Simulation summary

r2SCAN+U gives rhombohedral Ni₂MnSnO₆ (R3, #146) an average vibrational frequency of the nickel atoms of 234 1/cm, an average vibrational frequency of the manganese atoms of 330 1/cm, an average vibrational frequency of the tin atoms of 206 1/cm and an average vibrational frequency of the oxygen atoms of 464 1/cm.
r2SCAN meta-GGA predicts that orthorhombic ZrO₂ (Pnma, #62) has an effective longitudinal optical phonon frequency of 81 meV.